Simulation summary

| compound | symmetry | case | method | remark | result |
|---|---|---|---|---|---|
| HgO3Te | P-1 | cadmium substitutional on mercury (5-fold site), site fraction 1/8 | HSE06 | - | calculated largest gap near EF 3.705 eV; calculated E_LUMO − E_HOMO 3.705 eV |
| intermetallic CuZn2Al | I4/mmm | neutral copper on the aluminum site, supercell of 36 atoms | GGA-PBEsol | - | density of states within about 0.4 eV of the Fermi energy 0.330 states/eV per atom |
| Si2GeSn | R3m | neutral Ge vacancy (site 1 of 2), 32-atom cell | r²SCAN | - | calculated E_LUMO − E_HOMO 0.000 eV |
| intermetallic PtSn2 | P21/c | - | r2SCAN+SOC | doubtful: it includes the strain energy of another functional's geometry | enthalpy of formation -0.40 eV per atom |
| AlGa3NPAs2 | Cm | - | GFN1-xTB (tight binding) | - | compression modulus 69 GPa |
| CuOSeY | P4/nmm | - | HSE06 | - | electron effective mass m* 0.26 mₑ |
| IrSn2 | Fm-3m | Cr substituting for Sn, 1 in 16 | BLYP | - | density of states within about 0.4 eV of the Fermi energy 0.468 states/eV per atom; spin polarisation near the Fermi level 4.36 %; cell spin magnetic moment 2.662 μ_B; maximum spin magnetic moment on a single atom 3.032 μ_B |
| Pt5S4Se6 | P3m1 | - | rev-vdW-DF2 | - | calculated E_LUMO − E_HOMO 0.000 eV |
| (0 0 1) intermetallic CoCu3Sn6 surface | P21/c | 13.7 Å thin film | GGA-PBEsol | - | density of states within about 0.2 eV of the Fermi energy 0.446 states/eV per atom |
| strontium manganese silicide SrMnSi | P4/nmm | - | PBEsol+SOC | - | net magnetization 0.68 μB per atom |
| (1 1 0) chalcopyrite As2GaIn surface | - | 10.4 Å thin film | HSEsol | - | ionisation energy 5.32 eV |
| calcium lanthanum selenide CaLaSe2 | I41/amd | bromine substitutional on selenium, site fraction 1/16 | optB88-vdW | doubtful: it includes the strain energy of another functional's geometry | ΔE_sub 0.93 eV |